First-principles data

With HSE06, we obtain for AlAs4Ga2In (I-4, tetragonal) a density ρ of 5.012 g/cm3, a mean nearest-neighbour distance of 2.478 Å, a unit cell dimension a of 5.778 Å, a length of lattice vector c of 11.53 Å and an average distance from the As site to its 4 nearest neighbors of 2.502 Å.

With PET-OMat-S (machine-learned potential), we obtain for Mo4Ta3 (I4mm, tetragonal) a compression modulus of 226 GPa.

Calculations on PbS3Ti (Pm-3m, cubic) with LDA yield an atomic volume of 20 Å^3/atom.

With HSE06, we obtain for Au3Mn2Pd3 (Pmmm, orthorhombic) a heat of formation of -0.5 eV/atom.

Calculations on C3H5N9 (P-1) (-1% biaxial strain in the (001) plane) with rVV10 yield an average electron effective mass of 2.42 m0.

With vdW-DF-cx, we obtain for Ga2Se2S (R3m) (remark: doubtful: the cells may differ in a second way, such as a distortion that only some of them made, so their differences needn't come from the stated change) a heat of formation of -0.6 eV/atom.

Calculations on C14H10Sb4 (P-1) with rVV10 (remark: without LO-TO splitting) yield a highest-frequency Γ mode without LO–TO splitting of 3099 cm⁻¹.

Calculations on C2OsU2 (I4/mmm, tetragonal) (+3.6% biaxial strain in the (001) plane) with PBEsol yield a unit cell dimension a of 3.535 Å, a length of lattice vector c of 12.13 Å, a density ρ of 15.12 g/cm3, a mean nearest-neighbour distance of 2.139 Å, a shortest C nearest-neighbour distance of 2.080 Å and a maximum distance from C to its first-shell neighbors of 2.521 Å. Experiment gives unstrained C2OsU2 (filled MoSi2 type, I4/mmm) a = 3.46, c = 12.58 Å.

Calculations on NbTe (P63/mmc) (+1% biaxial strain in the (11-20) plane) with PBEsol yield an atomic volume of 23 Å^3/atom.

Calculations on Al5P4Sb (R3m, rhombohedral) (+1.5% uniaxial strain along [0001]) with HSE06 yield a theoretical smallest direct gap of 1.481 eV, an E_strained − E_unstrained of 2.203 meV per atom and a uniaxial stress (+ tensile, − compressive) of 2.214 GPa.

Calculations on F2O3Te2 (P-1, triclinic) (+3.6% uniaxial strain along [100], other dimensions held) with r²SCAN+D3(BJ) yield a mean nearest-neighbour distance of 1.916 Å, a shortest Te nearest-neighbour distance of 1.885 Å and a maximum distance from Te to its first-shell neighbors of 2.525 Å.

With TASK, we obtain for Rb6O2ClBr (Cmmm) (on the lattice of K6O2ClBr) a theoretical band gap Eg of 3.3 eV.